Computed values

When the (CH3)3CNH2* + O* → CH3C(CH2)(CH3)NH2* + OH* step on the (0001) surface of Ru is calculated with harmonic transition-state theory on RPBE//rev-vdW-DF2, the log10 of the forward rate constant in s⁻¹ (200 °C, per site at unit coverages) is -3.9, the log10 of the forward rate constant in s⁻¹ (300 °C, per site at unit coverages) is -1.1, the log10 of the forward rate constant in s⁻¹ (400 °C, per site at unit coverages) is 0.9 and the log10 of the backward rate constant in s⁻¹ (300 °C, per site at unit coverages) is 5.5.
We ran harmonic transition-state theory on optB88-vdW//rev-vdW-DF2 on CHCCHCC(ads) → CHCCH(ads) + C2(ads) on Mo(110) (remark: the same calculation in rev-vdW-DF2 missed its lab check on barriers; the barrier may be too low, as DFT didn't follow the whole path) and found that its log10 of the forward rate constant in s⁻¹ (200 °C) is 3.2, its log10 of the forward rate constant in s⁻¹ (300 °C) is 4.9, its log10 of the forward rate constant in s⁻¹ (400 °C) is 6.1 and its log10 of the backward rate constant in s⁻¹ (300 °C, per site at unit coverages) is 0.6.